| Compound | Symmetry | Case | Theory | Remark | Electron effective mass m* [m_0] | experiment |
|---|---|---|---|---|---|---|
| NbVMoO8 | Cm | +2% uniaxial strain along [001], other dimensions held | PBEsol | - | 1.16 | - |
| AlPb<sub>2</sub>NbO<sub>6</sub> | Pmm2, orthorhombic | - | PBE | doubtful | 1.26 | - |
| Ba<sub>2</sub>YInSe<sub>5</sub> | Cmc2<sub>1</sub>, orthorhombic | (001) biaxial strain, ε = -0.5% | LDA | - | 0.20 | - |
| pyrochlore Lu<sub>2</sub>Ti<sub>2</sub>O<sub>7</sub> | - | pressurized to 4 GPa | vdW-DF2 | - | 1.08 | - |
| alpha-BeCl2 | Ibam | +1.2% biaxial strain in the (001) plane | LDA | - | 0.60 | - |
| Cs<sub>5</sub>SeCl<sub>3</sub> | P-62m, hexagonal | - | PW91 | - | 0.62 | - |
| SiC | P-6m2, hexagonal | uniaxial strain ∥ [1-100]: -2% | PBEsol | - | 0.40 | unstrained SiC (phase not stated): electron mass = 0.6 m_e |
| 2H-AgInO<sub>2</sub> | - | - | r²SCAN | doubtful: the differences between the cells may be largely numerical noise or rounding | 0.30 | - |
| Pb<sub>3</sub>ZrTi<sub>2</sub>O<sub>9</sub> | Pmm2, orthorhombic | ε<sub>biax</sub> = +3% in the (010) plane, all other strains zero | r²SCAN | doubtful | 1.34 | - |
| TiMnO<sub>4</sub> | Cmmm, orthorhombic | - | LAK | doubtful | 0.38 | - |
| BaSnS<sub>2</sub> | P2<sub>1</sub>/c, monoclinic | (010) biaxial strain, ε = +1% | LDA | - | 0.35 | - |
| SiGeC<sub>14</sub> | Imm2, orthorhombic | - | PBE | - | 0.63 | - |